With HSE, we obtain for GdSnC in P4/nmm (remark: doubtful: it relaxed to a cell whose proportions differ from the given one's by over 8%) a net spin moment of 2.32 Bohr magnetons per atom.

With SevenNet-0 (machine-learned potential), we obtain for Mg₂Sc₆CO in Fm3̄m, #225 a polycrystalline shear modulus in the Voigt-Reuss-Hill approximation of 30.76 GPa, a Young's modulus E in the Hill approximation of 84.11 GPa, a second-order elastic constant C11 of 178.2 GPa, a second-order elastic constant C12 of 69.14 GPa, a second-order elastic constant C44 of 20.56 GPa and a Hill-averaged Poisson ratio of 0.367.

With GGA-PBEsol, we obtain for CaMg₂H₆ in P4/mmm, #123 a ΘD (elastic) of 587.2 K.

Calculations on TaTiPd₄Zn₂ in Cmmm, #65 with optPBE-vdW yield a V/N of 15.3 Å^3/atom.

With GGA-PBEsol, we obtain for Ta₁₀AgAu in C2/m, #12 a calculated band-gap energy of 0.00 eV.

With DFT-LDA, we obtain for TlS₃Cl in R3m, #160 (remark: without LO-TO splitting) a highest optical phonon frequency at Γ of 528 1/cm.

With HSE, we obtain for ScInBiO₂ in I4mm, #107 (+2.4% biaxial (001) strain at constant perpendicular cell length) a density of states within about 0.2 eV of the Fermi energy of 0.173 states/eV per atom, a total energy per atom referenced to zero strain of 13.29 meV/atom and a mean in-plane stress (negative in compression) of 4.527 GPa.

With HSE, we obtain for Ta₂Cu in P2₁/m, #11 a density of states within about 0.2 eV of the Fermi energy of 0.608 states/eV per atom.

Calculations on K₂PdS₃ in C2/m, #12 with r²SCAN yield an ω_max(Γ) of the simulation cell of 300.5 1/cm.

Calculations on ordered HgS₀.₄Se₀.₆ in R3m, #160 (in the Cd₅S₂Se₃ lattice) with GGA-PBEsol (remark: without LO-TO splitting) yield a highest optical phonon frequency at Γ of 277 1/cm.

Calculations on MgCu2Zn2O5 in R3m with PBEsol+U yield a density of states within about 0.2 eV of the Fermi energy of 0.546 states/eV per atom.

Calculations on ordered In₀.₅Ga₀.₅BN₂ in R3m, #160 with GGA-PBEsol yield a lowest Γ-point phonon frequency excluding acoustic modes (imaginary reported as negative) of 67.23 1/cm.